First-principles data

At the ωB97X-D3(BJ) level, gaseous WF2Cl3 (name: trichlorodifluorotungsten) shows a lowest spin population on an individual chlorine atom from Hirshfeld analysis of 0.08 and a highest Hirshfeld spin population among the chlorine atoms of 0.09.
According to optB86b-vdW on r2SCAN geometries, Ni at the Ti position in pentatitanium trisilicide (P6$_3$/mcm) (most favorable crystallographically distinct site) (remark: not checked against measurements; a lower electronic state may exist) has a heat of solution of nickel (references: bulk Ni and bulk Ti) of 0.92 eV.
According to r2SCAN+rVV10//rev-vdW-DF2, the reaction O2* → 2 O* on Ir(111) precovered with 1.2 (EtCp) per nm² (1.61 nm² cell) (remark: the same calculation in rev-vdW-DF2 missed its lab check on clean surfaces' barriers; the clean surface's cell may differ in width) has a ΔE$_{TS}$ relative to the clean surface (gas-phase reference for both) of 0.00 eV.
According to transition-state theory on PBEsol with r2SCAN+rVV10's prefactor, a lone Ti ad-atom on Cu(111) (remark: the same calculation in r2SCAN+rVV10 missed its lab check on barriers; only a scale, as the barrier is under 3 kT) has a single-path hopping rate in the most favorable direction at 25 °C of 8.7e+11 s⁻¹, a single-path hopping rate in the most favorable direction at 100 °C of 1e+12 s⁻¹, a single-path hopping rate in the most favorable direction at 250 °C of 1.2e+12 s⁻¹ and a single-path hopping rate in the most favorable direction at 400 °C of 1.3e+12 s⁻¹.
According to ωB97M-V//ωB97X-D3(BJ), gaseous VCl (name: vanadium monochloride) (remark: not a one-electron transition, so may not be a spectrum's first strong band) has a contribution of vanadium 3d atomic orbitals to the molecular orbital that loses an electron on vertical ionization of 86 %, a contribution of chlorine 3p atomic orbitals to the molecular orbital that loses an electron on vertical ionization of 11 % and a root-mean-square radius of the orbital emptied on vertical ionisation of 1.2 Å.
According to r2SCAN meta-GGA, a Zn atom (bonded to 4 O at 1.94 to 2.08 Å) in amorphous oxide of Ga and Zn in the atomic ratio 1:5 (defect-free, melt-quenched sample 2) (remark: such values missed their lab check; a learned potential made the glass) has a nuclear quadrupole coupling constant C_Q of ⁶⁷Zn of 22.5 MHz and a quadrupole asymmetry parameter η of 0.23.
According to HSE06 on r2SCAN geometries, an O atom (bonded to 3 In and 1 Ga; 2.65 Å from the defect) at an O vacancy holding one H (charge -1; as H on metal; the missing O was bonded to 1 In, 1 Ga and 1 Zn; nearest metals Zn at 1.6 Å, In at 2.0 Å, Ga at 2.5 Å, Zn at 3.1 Å and Zn at 3.5 Å) in InGaZnO$_4$ quenched into the amorphous state at 270 K ps⁻¹ (remark: such values missed their lab check; a learned potential made the glass; it may ionize in a larger cell; metals trap two of the electrons, and in HSE06 such forms are almost never as stable as charge +1; includes a lasting rearrangement of the glass) has a ¹⁷O NMR quadrupolar coupling parameter C_Q of -2.96 MHz.
According to LAK on r2SCAN geometries, a metal with a share of the trapped electrons at interstitial H (charge -1; with two electrons trapped on metals) in amorphous In-Ga-Zn oxide (In:Ga:Zn = 5:1:6) (remark: such values missed their lab check; a learned potential made the glass; most sites may ionize in a larger cell; some sites aren't minima in HSE06; most sites include a lasting rearrangement of the glass; most sites are probably less stable than at charge +1) has a mean absolute ⁶⁷Zn quadrupolar coupling constant C_Q over 7 sites where that atom is Zn of 16.1 MHz, a smallest absolute ⁶⁷Zn quadrupole coupling constant C_Q among 7 sites occupied by Zn of 10.1 MHz, a maximum magnitude of the ⁶⁷Zn quadrupolar coupling constant C_Q over 7 sites where that atom is Zn of 23.7 MHz and a variability (1 SD) in the magnitude of the ⁶⁷Zn QCC (C_Q) across 7 Zn-occupied sites of 4.9 MHz.
According to ωB97M-V//ωB97X-D3(BJ), the unimolecular decomposition GaHF⁻ → F + GaH⁻ in vacuum (remark: not checked against measurements) has a ΔE$_{diss}$(0 K) of 5.64 eV.
According to HISS, H interstitial in 2:1:3 (In:Ga:Zn) amorphous In-Ga-Zn oxide (site-averaged) (remark: a learned potential made the glass; not checked against measurements) has a charge transition level ε(+1/-1) below the CBM with the -1 state restricted to the hydride of -0.68 eV.
At the optB88-vdW//rev-vdW-DF2 level, the reaction H2* → 2 H* on Rh(111) precovered with 2.5 (Cp) per nm² (1.57 nm² cell) (remark: the same calculation in rev-vdW-DF2 missed its lab check on clean surfaces' barriers; the top lies below the separated reactants or products) shows an E$_a$,rev (from separately adsorbed products) of 0.63 eV and a saddle-point energy with respect to the gaseous reactant of -0.15 eV.
According to r2SCAN on r2SCAN+rVV10 geometries, a free-standing TiO$_2$(001) thin film (rutile, P42/mnm, 10 cation layers) (2×2 cell, with 2 × (O replaced by 2 F) on each face per 84 Å² cell) (remark: not checked against measurements; these methods wrongly put other TiO2 phases below rutile) has an energy relative to the bulk rutile (P42/mnm) phase and free HF and H2O at 0 K of 148.3 meV per cation.
At the HISS level, Ag at the Ga position in monoclinic gallia (Ga site with O coordination number 6 and average bond distance 2.00 Å, supercell moment 1 μB for charge -1, 0 μB for charge -2) (remark: the host also self-traps holes; such values missed their lab check) shows a free-to-bound emission linewidth at 0 K (hole capture in charge state -2) of 0.52 eV.
According to r2SCAN meta-GGA, an In atom (bonded to 6 O; 2.60 Å from the defect) at interstitial H (charge +1; as a hydroxyl; nearest metals In at 2.6 Å, In at 2.6 Å, In at 3.0 Å, Ga at 3.2 Å and In at 3.8 Å) in amorphous In-Ga-Zn oxide (In:Ga:Zn = 3:1:1) (remark: such values missed their lab check, which had only other elements; a learned potential made the glass) has a ¹¹⁵In NQCC (C_Q) of 265 MHz and a quadrupole asymmetry parameter η of 0.84.
According to HSE06 hybrid DFT, an adatom of Ti on free-standing monolayer 1T-PtS2 (remark: the same atoms are lower as another defect; one charge is never the lowest in HSE06 (negative U); such values missed their lab check) has a (+1/0) defect level above the top of the valence band of 0.48 eV, a (+1/0) defect level below the bottom of the conduction band of 2.21 eV and a (+1/0) transition level referenced to vacuum of -6.54 eV.
At the LC-ωPBE-D3(BJ)/SMD//B3LYP-D4 level, the cleavage of the Si–H bond in Si(SiH$_3$)F$_2$-H (Si cluster model) by aqueous OH⁻ (plus 3 explicit H2O, etchant conc. 1 M, proceeding associatively on a path other than the lowest found) (remark: this method missed its lab check; rough, as a constrained structure stands in for a saddle) shows a ΔG‡ at 25 °C (maximum rise in G from the reactants or any prior minimum) of 79.3 kJ/mol.